r²SCAN run on ZnPbF₆ (space group No. 148) finished: change of the gap with temperature near 300 K at a fixed lattice, with r2SCAN's phonons = -1.497 meV/K